Calculated properties

Compound  Symmetry  Theory  Bulk modulus B0 [GPa]
V7Ru  I4/mmm  MACE-MPA-0 (machine-learned potential)  215
TaAg  Cmme  r2SCAN  147